Computed values

formula & case & functional & remark & +4/+3 CTL relative to the Al$_{0.25}$Ga$_{0.75}$N VBM [eV] & +1/0 CTL relative to the Al$_{0.25}$Ga$_{0.75}$N VBM [eV] \\
\hline
a Ga vacancy near the interface of Si3N4 on the polar faces of Al0.25Ga0.75N & 5.8 Å into the Al0.25Ga0.75N from interface 1, the metal face, (0001), of Al0.25Ga0.75N against Si3N4, at a site bonded to 4 N & TASK & one site in one model; one charge is only metastable; the defect moves or rebonds away from this site; the same calculation in HSE06 missed its lab check & -0.07 & -0.19 \\